Crystal & System & Functional & Remark & Core-level Hf 4f7/2 binding energy (from the vacuum level of the adsorbate-free surface, calibrated to one measured line) [eV] \\
\hline
pristine (001) facet of m-HfO$_{2}$ & surface Hf atom (bonded to 6 O; 0.8 Å below the adsorbate-free surface's top heavy atom) beside intact adsorbed RuCp2, θ = 0.95 nm⁻² & PBEsol ΔSCF on r²SCAN+rVV10 geometries & its lab check passed, but had no case like this; the surface is metastable, as it has a lower form; its calibration, in a metal, may not carry over; a bond of the surface opens; less sure for a transition metal in a compound & 21.52 \\